First-principles data

When Sr3RhO5 in Pnma, no. 62 is calculated with r²SCAN, the average volume per atom is 15.2 Å3/atom.